Computed values

* half-Heusler ScAuSn, uniaxially strained by +3% along [001]: PBEsol minimum optical phonon frequency ω$_{min}$ at the Γ point (imaginary modes negative) 155.3 cm-1